Calculated properties

PBEsol run on Sn2GeTe4Se2, sheet finished: work function = 5.16 eV